Within EAM (force field), CoAg4Cu3 in P3m1 (+1.5% (10-10) biaxial strain) is found to have an E_strained − E_unstrained of 3.163 meV atom⁻¹ and an average in-plane stress (tensile positive) of 2.250 GPa.

skippenite (Bi2Se2Te) (+3% (11-20) biaxial strain) was studied in rev-vdW-DF2, where its E_strained − E_unstrained equals 10.06 meV atom⁻¹ and its average in-plane stress (tensile positive) equals 1.606 GPa.

Ca3SiO in Pnma (-0.5% (010) biaxial strain) was studied in N12 (remark: doubtful), where its E_strained − E_unstrained equals 0.554 meV atom⁻¹ and its average in-plane stress (tensile positive) equals -0.780 GPa.

Within r2SCAN, Nb3VO10 in P1 (-1.6% (001) biaxial strain) is found to have an E_strained − E_unstrained of 4.859 meV atom⁻¹ and an average in-plane stress (tensile positive) of -3.934 GPa.

CrVZrN3 in P3m1 (+0.75% (0001) biaxial strain) was studied in PBEsol, where its E_strained − E_unstrained equals 1.512 meV atom⁻¹ and its average in-plane stress (tensile positive) equals 3.635 GPa.

Within r2SCAN, Ba3Mg2Cu2Bi4 in P-3m1 (+2% biaxial strain in the (0001) plane) is found to have an E_strained − E_unstrained of 6.611 meV atom⁻¹ and an average in-plane stress (tensile positive) of 1.679 GPa.

CaMn2Sb2 in P-3m1 (+3% (0001) biaxial strain) was studied in PET-OMat-S (machine-learned potential) (remark: not the ground state; doubtful: it relaxed to a cell whose proportions differ from the given one's by over 8%), where its E_strained − E_unstrained equals 10.04 meV atom⁻¹ and its average in-plane stress (tensile positive) equals 1.990 GPa.

Within PET-OMat-S (machine-learned potential), Sc4CdCu2Zn in R-3m (+1.5% (0001) biaxial strain) is found to have an E_strained − E_unstrained of 3.973 meV atom⁻¹ and an average in-plane stress (tensile positive) of 2.206 GPa.